Computed values

| crystal | space group | system | functional | maximum PM-phase persistent d-shell moment [μ_B] | maximum instantaneous local moment of a d shell [μ_B] |
|---|---|---|---|---|---|
| Cr2Se2ClI | Pmm2 | S substituting for I, 1 in 4 | PBEsol+DMFT | 3.269 | 3.471 |